Calculated properties

At the ωB97M-V/SMD//B3LYP-D4 level, the first intermediate in the aqueous cleavage of the Si-Si bond of SiH(SiH3)2-SiH3 (a cluster model of silicon) by OH⁻ (3 further explicit waters, etchant at 1 mol/L, associative path; at this point: adduct) shows a Wiberg bond order (WBO) of the silicon–silicon bond to the leaving group of 0.96, an IAO atomic charge at the Si centre of 0.41 e, an IAO atomic charge on the departing Si atom of 0.33 e and a WBI of the newly formed Si–O bond of 0.40.